{"compound": "amorphous Al2O3/monolayer MoS2 stack", "system": "O atom (bonded to 2 Al at 1.70 to 1.73 Å with an angle of 130°; 1.9 Å into the amorphous Al2O3 from the interface) in a stack", "method": "PBEsol ΔSCF on HSE06+D3(BJ) geometries", "remark": "atoms' shifts narrowly missed their lab check; one small model of the interface", "O 1s CLS vs. mean BE inside a-Al2O3 [eV]": -1.13, "initial-state shift ΔEB of the O 1s level relative to its mean in the interior of the amorphous Al2O3 [eV]": -0.97, "core-hole screening contribution to the O 1s shift with respect to the average line in the interior of the amorphous Al2O3 [eV]": -0.16}
{"compound": "alpha-quartz silica", "system": "Sn-H pair (Sn_Si–H_i), charge -1, atom: O with 1 H at 0.99 Å and 1 Si at 1.58 Å, 1.0 Å from the defect", "method": "PBEsol ΔSCF on r2SCAN geometries", "remark": "such values missed their lab check", "ΔEB(O 1s) relative to the perfect crystal [eV]": -1.99}
{"compound": "SiO2 on polar GaN surfaces", "system": "O atom (bonded to 2 Si at 1.60 to 1.61 Å with an angle of 152°; 5.2 Å into the amorphous SiO2 from the interface at the N face (000-1) of GaN) in a stack", "method": "PBEsol ΔSCF on HSE06 geometries", "remark": "atoms' shifts narrowly missed their lab check; one small model of the interface", "O 1s CLS vs. mean BE inside a-SiO2 [eV]": -0.06, "initial-state shift ΔEB of the O 1s level relative to its mean in the interior of the amorphous SiO2 [eV]": -0.16, "core-hole screening contribution to the O 1s shift with respect to the average line in the interior of the amorphous SiO2 [eV]": 0.10}
{"compound": "InGaZnO4 quenched into the amorphous state at 3 K ps⁻¹", "system": "O atom (of a hydroxyl; neighbours In at 2.22 Å (which has 6 O), In at 2.25 Å (6 O), Zn at 2.32 Å (5 O); H at 0.976 Å; 0.98 Å from the defect) at interstitial H (charge +1; as a hydroxyl; nearest metals Zn at 2.3 Å, In at 2.7 Å, In at 2.7 Å, In at 2.8 Å and Zn at 3.0 Å)", "method": "HSE06 ΔSCF on r2SCAN geometries", "remark": "a learned potential made the glass; without the cell's charged background, about 0.2 eV higher per unit of positive charge", "O 1s chemical shift in binding energy, referenced to the average of all O sites in the defect-free film [eV]": 1.03}
{"compound": "amorphous In-Ga-Zn oxide (In:Ga:Zn = 1:2:1)", "system": "O atom (of a hydroxyl; neighbours In at 2.17 Å (which has 6 O), In at 2.21 Å (6 O), In at 2.63 Å (5 O); H at 0.972 Å; 0.97 Å from the defect) at an O vacancy holding two H (charge +2; as one H on metal and a hydroxyl; the missing O was bonded to 2 In, 1 Ga and 1 Zn; nearest metals Zn at 2.0 Å, Ga at 2.1 Å, In at 2.5 Å, In at 2.9 Å and Ga at 3.2 Å)", "method": "LAK ΔSCF on r2SCAN geometries", "remark": "a learned potential made the glass; without the cell's charged background, about 0.2 eV higher per unit of positive charge", "O 1s chemical shift in binding energy, referenced to the average of all O sites in the defect-free film [eV]": 1.58}
{"compound": "fluorinated monoclinic HfO2(-111), with 18.3 F per nm²", "system": "O atom (bonded to Mo, and to Hf of the surface) of intact adsorbed MoO2Cl2, coverage 0.76 per nm²", "method": "PBEsol ΔSCF on r2SCAN+rVV10 geometries", "remark": "not checked against measurements; the surface is metastable, as it has a lower form; a bond of the surface opens", "O 1s core-level shift (CLS) from the line of O bound to Mo in gas-phase MoO2Cl2 [eV]": -0.27}
{"compound": "SiO2 on the polar faces of 4H-SiC (model 3)", "system": "O atom (bonded to 2 Si at 1.60 to 1.67 Å with an angle of 148°; 3.4 Å from the defect's centre; 1.6 Å into the amorphous SiO2 from the interface at the C face (000-1) of 4H-SiC) at interstitial C (charge -1; spin moment 1 μB; 0.4 Å into the amorphous SiO2 from the interface at the C face (000-1) of 4H-SiC) in a stack", "method": "HSE06 ΔSCF", "remark": "atoms' shifts narrowly missed their lab check; one small model of the interface; the mean of any spin-split line; a lower structure may be missing", "O 1s core-level shift with respect to the mean binding energy in the interior of a-SiO2 without the defect [eV]": -1.91}
{"compound": "Ru(0001), with a quarter layer of O in hcp hollows (2×2)", "system": "O atom (in O2; bonded to O, and to Ru of the surface) of reacted O3 (split into O (on Ru) and O2 (on Ru)), coverage 0.99 per nm²", "method": "PBEsol ΔSCF on r2SCAN+rVV10 geometries", "remark": "not checked against measurements; other products may be lower", "change in O 1s binding energy from that of O bonded to O in O3 vapour, after adding the surface's pre-adsorption work function [eV]": -5.83}
{"compound": "amorphous In-Ga-Zn oxide (In:Ga:Zn = 1:1:2)", "system": "O atom (neighbours Ga at 1.89 Å (which has 5 O), Zn at 1.97 Å (4 O), Zn at 2.08 Å (5 O), In at 2.18 Å (5 O)), defect-free, quenched sample 4", "method": "r2SCAN ΔSCF", "remark": "not checked against measurements; a learned potential made the glass", "O 1s chemical shift in binding energy, referenced to the average of all O sites in the defect-free film [eV]": -0.59}
{"compound": "amorphous SiO2 with an amorphous ZrO2 overlayer", "system": "O atom (bonded to 3 Zr at 2.05 to 2.14 Å; 1.4 Å into the amorphous ZrO2 from the interface) in a stack", "method": "HSE06 ΔSCF", "remark": "atoms' shifts narrowly missed their lab check; one small model of the interface", "O 1s CLS vs. mean BE inside a-ZrO2 [eV]": 0.20}
{"compound": "amorphous InGaZn4O7 with an amorphous HfO2 overlayer", "system": "O atom (bonded to 3 Hf at 2.08 to 2.22 Å; 3.9 Å from the defect's centre; 1.7 Å into the amorphous HfO2 from the interface) at an O vacancy with 2 N in place of 2 O beside it (charge 0; 1.1 Å into the amorphous InGaZn4O7 from the interface) in a stack", "method": "HSE06 ΔSCF", "remark": "atoms' shifts narrowly missed their lab check; one small model of the interface; includes a wider rearrangement of the stack; includes this model's interface dipole", "O 1s core-level shift with respect to the mean binding energy in the interior of a-InGaZn4O7 without the defect [eV]": -0.72}
{"compound": "ordered Hf0.5Zr0.5O2", "space_group": "#7", "system": "C-Mg pair (C_O–Mg_Hf), polar orthorhombic phase, Hf and Zr in alternate (001) planes, charge +2, on the O site with 2 Hf at 2.04 to 2.13 Å and 1 Zr at 2.17 Å, atom: O with 1 C at 1.30 Å, 1 Mg at 2.12 Å, 1 Zr at 2.38 Å and 1 Hf at 2.89 Å, 1.3 Å from the defect", "method": "PBEsol ΔSCF on r2SCAN geometries", "remark": "such values missed their lab check", "ΔEB(O 1s) relative to the same site in the perfect lattice [eV]": 2.81, "O 1s core-level binding energy shift relative to the average over O sites in the perfect crystal [eV]": 2.58}